{"formula": "NiTe", "sg": "R3m", "case": "Se substituting for Te, 1 in 15", "xc": "LDA", "remark": "doubtful: it includes the strain energy of another functional's geometry", "ΔE_sub [eV]": -0.14}